Computed values

Formula & Space group & System & Theory & Remark & Electron effective mass [m₀] & measured \\
\hline
cubic titanium dioxide & Fd$\bar{3}$m & -1.2% biaxial strain parallel to (001) & GGA-PBEsol & - & 0.92 & unstrained TiO2 (anatase, I41/amd): electron mass 1 m_e (approximate) \\
NaCl-type thallium iodide & - & - & AM05 & - & 0.28 & - \\
AlB2N3 & Cmc21 & at 8 GPa & GGA-PBE & - & 0.87 & - \\
monoclinic Ag$_{3}$LiCl$_{4}$ & C2/m & +1.5% biaxial strain parallel to (001) & PBE+D3(BJ) & doubtful: the differences between the cells may be largely numerical noise or rounding & 0.31 & - \\